compound	symmetry	method	lowest ω_opt(Γ) (< 0 if imaginary) [cm⁻¹]
CaMg2NAs	P4/mmm	PET-OMAD-S (machine-learned potential)	-87.26